Calculated properties

Task: estimate the SCAN0 result for triclinic ZnCoI3Br in P1.
Answer: theoretical band gap 4.4 eV

Q: What does HSE06 hybrid DFT give for tetragonal Ca3PIBr2 in P4/mmm (constrained to the Ca3AsIBr2 lattice)?
A: The theoretical band gap is 2.3 eV.

Task: estimate the LAK result for BAl4As4Sb in I-4m2.
Answer: theoretical band gap 0.8 eV

Task: estimate the r²SCAN+D3(BJ)-ATM result for K2LiAlH6 in Fm-3m (-0.8% biaxial strain in the (001) plane).
Answer: theoretical band gap 3.2 eV

Task: estimate the vdW-DF-cx result for monoclinic LuYLi6As4 in C2/m (biaxial ε_∥ = +3%, (100) plane) (remark: doubtful: the gap is so narrow that the bands may be crossed or inverted).
Answer: theoretical band gap 0.1 eV

Task: estimate the SCAN0 result for tetragonal HfZnAg2Te4 in I-42m.
Answer: theoretical band gap 2.1 eV

Q: What does optB88-vdW+U give for orthorhombic Zn4BeSe3Te2 in Imm2?
A: The theoretical band gap is 1.4 eV.

Q: What does HSE06 hybrid DFT give for monoclinic ZrTaHfSi6 in P2?
A: The theoretical band gap is 0.0 eV.